First-principles data

DFT-PBEsol run on In5BN3P3 [P3m1] finished: bulk modulus B = 97 GPa
DFT-PBEsol run on ZrTa3Ga2 [Fmm2, #42] finished: bulk modulus B = 179 GPa
PET-OMat-S (machine-learned potential) run on MnFe2Ni [P-6m2, #187] finished: bulk modulus B = 139 GPa
DFT-PBEsol run on MgRhSi2 [Cmcm] finished: bulk modulus B = 131 GPa
MACE-MPA-0 (machine-learned potential) run on HfZrIr3W [R3m, #160] finished: bulk modulus B = 255 GPa
SevenNet-0 (machine-learned potential) run on CsCuAs [C2/m] finished: bulk modulus B = 16 GPa
PET-OMat-S (machine-learned potential) run on Ru4GeSi3 [P4/mmm, #123] finished: bulk modulus B = 238 GPa
DFT-PBEsol run on BaPd2Zn2 [Fmmm, #69] finished: bulk modulus B = 64 GPa
DFT (r2SCAN) run on La5AgPb3 [P6_3/mcm, #193] finished: bulk modulus B = 50 GPa
DFT-PBEsol run on MgBi4O8 [P-1, #2] finished: bulk modulus B = 87 GPa
SevenNet-l3i5 (machine-learned potential) run on Co2NiAl4 [R3m] finished: bulk modulus B = 145 GPa
SevenNet-l3i5 (machine-learned potential) run on ZrMo6P4 [P-6m2] finished: bulk modulus B = 218 GPa
DFT-PBEsol run on Co2Al3 [R-3m, #166] finished: bulk modulus B = 137 GPa
DFT-PBEsol run on La3Au3AsP2H3 [R3] finished: bulk modulus B = 93 GPa
DFT (LDA) run on Cd4SeTe2S [Pm] finished: bulk modulus B = 51 GPa
rVV10 run on Ge2Sb4Se3Te5 [R3m] finished: bulk modulus B = 36 GPa
MACE-MPA-0 (machine-learned potential) run on YScIr [P-62m, #189] finished: bulk modulus B = 93 GPa
rev-vdW-DF2 run on Sb2Te3 [C2/m] finished: bulk modulus B = 35 GPa [lab value: Sb2Te3 (R-3m): bulk modulus 44.8 GPa (single crystal)]
rev-vdW-DF2 run on ZrPtS3Te [P3m1, #156] finished: bulk modulus B = 38 GPa
PET-OMAD-S+D3(BJ) (machine-learned potential) run on InAlGaSe3 [Cm, #8] finished: bulk modulus B = 33 GPa
DFT-PBEsol run on CoCu3In6 [P3m1, #156] finished: bulk modulus B = 91 GPa
PET-MAD-S 1.6 (machine-learned potential) run on VW2Si6 [I4/mmm, #139] finished: bulk modulus B = 202 GPa
SevenNet-0 (machine-learned potential) run on ScAl2GaO6 [R3, #146] finished: bulk modulus B = 205 GPa
MACE-MPA-0 (machine-learned potential) run on CaZnO2 [Pnma, #62] finished: bulk modulus B = 98 GPa